First-principles data

Task: estimate the r²SCAN result for layered perovskite La$_{2}$Ag$_{2}$Ti$_{3}$O$_{10}$ (remark: elastically unstable).
Answer: calculated density 6.24 g/cc

Task: estimate the r²SCAN result for ScFePt$_{6}$ in P4/mmm.
Answer: mean Bader effective charge Q$_{B}$ of Sc 1.72 e, mean Bader effective charge Q$_{B}$ of Fe 1.06 e and mean Bader effective charge Q$_{B}$ of Pt -0.46 e

Q: What does r²SCAN give for RhGeF6 in P-1?
A: The Weiss temperature θ$_{W}$ is 1.2 K.

Q: What does r²SCAN give for Rb$_{4}$TlF$_{5}$ in I4?
A: The calculated E$_{g}$ (direct) is 5.15 eV and the calculated SOC-corrected band gap is 4.65 eV.